DFT results

zircon-type ZrSiO4, Si vacancy (V_Si), charge -1, spin 1/2, about C1 symmetry, nucleus: Zr with 8 O at 1.95 to 2.37 Å, 4.3 Å from the atom with the most spin by r2SCAN on HSE06 geometries (remark: the state is in doubt; the isotropic part is numerically unsure by about 3 MHz; the isotropic part lacks core polarization; in a test radical the isotropic part was over 25% off the all-electron value) => isotropic ⁹¹Zr HFCC -4.16 MHz
V_O near the SiO2/4H-SiC interface, polar (0001) and (000-1) faces, 3.1 Å deep in amorphous SiO2 measured from interface 1, SiO2 on the (0001) Si face of 4H-SiC, site bonded to 2 Si atoms by HSE06 (remark: one site in one model; this method missed its lab check) => Hubbard U of the defect level, U_eff, with q = +1 as the middle charge state -1.05 eV
a vacancy of O at the 180° domain wall on (010) in polar orthorhombic (Pca21) Hf0.5Zr0.5O2, with the tetragonal pattern reversed and the polar layers in register, which is locally Pbca, cations ordered in planes that alternate along c, at +1% biaxial strain across the polar axis, charge 0, defect at (0.25, 0.75, 0.25) of the non-polar parent's cell, 3-fold O site, one defect per 53 Å² of wall by r2SCAN on r2SCAN+rVV10 geometries (remark: not checked against measurements) => binding energy of the defect to the domain wall, positive for attraction 0.011 eV, defect energy offset between the two domains, magnitude 0.000 eV
InGaZnO4 in a low-density amorphous state at 4.75 g/cm³, In atom (bonded to 4 O at 2.03 to 2.16 Å), pristine, quenched model 1 by LAK on r2SCAN geometries (remark: such values missed their lab check, which had only other elements; a learned potential made the glass) => ¹¹⁵In NMR quadrupolar coupling parameter C_Q -357 MHz
isolated Mn⁰–Se⁰ atom pair, b = 0 trajectory on the lowest electronic state found, as a function of relative translational energy by scalar-relativistic PBE0 (remark: not checked against measurements) => distance of closest approach at 1000 eV 0.552 Å, distance of closest approach at 3000 eV 0.3868 Å
amorphous In-Ga-Zn oxide (In:Ga:Zn = 1:4:1), Ga atom (bonded to 5 O at 1.84 to 2.00 Å), defect-free, quenched sample 2 by r2SCAN (remark: such values missed their lab check; a learned potential made the glass) => ⁷¹Ga quadrupolar coupling constant C_Q 15.0 MHz, electric-field-gradient (EFG) asymmetry η 0.84
the reaction Ru(CO)4* → Ru(CO)3* + CO* on Al-terminated RuAl(100) precovered with 3.7 C2H5 per nm², 1.07 nm² cell by harmonic transition-state theory on r2SCAN+rVV10//rev-vdW-DF2 (remark: the same calculation in rev-vdW-DF2 missed its lab check on clean surfaces' barriers; the layer rearranges into a higher form than its reference, and a lower one may exist; may be too fast, as any rise to the separated fragments isn't counted) => log₁₀ of the reaction probability per gas-surface collision at 300 °C, without blocking by the layer 0.0
clean W(110), reaction Hf(NMe2)4 → C8H23HfN4* + H* (by C-H scission; Hf(NMe2)4 = tetrakis(dimethylamido)hafnium) at a full inhibitor layer of hexamethyldisilazane (bound by SiMe3(NHSiMe3) → Si2C6H18N* + ½ H2; 2.0 per nm²), less one molecule per cell,, 1.48 nm² supercell by rev-vdW-DF2//r2SCAN+rVV10 (remark: not checked against measurements; other bonds change too) => apparent activation energy relative to the separated reactants -0.78 eV, ΔE‡ shift of the TS level by the inhibitor (inhibited − uninhibited, best site on each) 2.25 eV, adsorbed-product state energy with respect to the isolated reactants -1.93 eV
clean Co(0001), MoF6 adsorbed, 0.84 nm² supercell by r2SCAN+rVV10 => adsorption-induced dipole moment per cell, positive if its positive end points away from the surface -0.40 e Å, ΔΦ_ads 0.87 eV, zero-point vibrational energy correction to E_ads -0.03 eV, harmonic entropy change of adsorption, ΔS_ads(250 °C, 1 bar) -147 J/(mol K)
bare anatase TiO2(101), ordered monolayer of the amine C18H39N (R-NH2 → RNH2*, R = octadecyl), 5.17 molecules per nm², 2 per cell by rev-vdW-DF2 (remark: this kind of calculation missed its lab check; such changes were mostly too negative) => vacuum level shift ΔE_vac on coating, excluding band bending -2.89 eV
beta-gallium(III) oxide, Mg-on-Ga substitution (Mg_Ga), ground-state configuration in each charge state by DD-r2SCAN (remark: the supercell may bias an open shell's anisotropy; not checked against measurements) => lowest eigenvalue of the elastic dipole tensor in charge state 0 (positive for lattice expansion) 3.3 eV, median of the three elastic dipole tensor eigenvalues for the defect with charge 0 (positive when the crystal tends to expand) 5.4 eV, P_1 in the 0 charge state (elastic dipole principal values ordered P_1 ≥ P_2 ≥ P_3, positive for dilatation of the crystal) 6.5 eV
bare α-Al2O3(0001), Si atom (in SiH3; bonded to 3 H, and to O of the surface) of reacted SiH3Cl (split into SiH3 (on O) and Cl (on Al)), coverage 0.73 per nm² by r2SCAN ΔSCF on r2SCAN+rVV10 geometries (remark: not checked against measurements; other products may be lower) => Si 2p3/2 XPS chemical shift vs. the Si atom bonded to 3 H and Cl in the free SiH3Cl molecule -1.60 eV, initial-state part of the Si 2p3/2 shift (relative to Si bonded to 3 H and Cl in gaseous SiH3Cl) -0.47 eV, final-state (screening) part of the Si 2p3/2 shift (relative to Si bonded to 3 H and Cl in gaseous SiH3Cl) -1.13 eV
GaN:La (8.33 cat%), layered hexagonal structure with the layers fixed flat, +2% biaxial strain relative to the wurtzite phase's (0001) plane, one Ga44La4N48 SQS cell by PBEsol (remark: not checked against measurements) => ΔE vs. wurtzite film 405.9 meV per formula unit
monoclinic hafnia, H–F complex (H_i–F_i), net spin moment: 0 μB for charge 0, 1 μB for charge -1 by HSE06 (remark: one charge is never the lowest (negative U); such energies were too low in their lab check) => E_opt (vertical), electron photoionization to the conduction band from charge -1 1.10 eV
N-doped amorphous Ga-Zn-O (one N_O, Ga:Zn = 1:5), at the oxygen site bound to gallium at 1.82 and 1.84 Å and to zinc at 1.98 Å before defect formation by HSE06 (relaxed in HSE06) (remark: a learned potential made the glass; not checked against measurements, and a related check on crystals missed; one site in one model) => effective correlation energy U_eff 1.07 eV
N vacancy near the interface, SiO2 on Si3N4, 6.2 Å into a-Si3N4 from interface 2, 3 Si neighbors (E_F = E_VBM of a-Si3N4, μ set by N2 molecules) by HSE06 (remark: one site in one model; a nearby site is lower; a lower state of another sort isn't counted; not checked against measurements) => defect formation energy in charge state +1 2.20 eV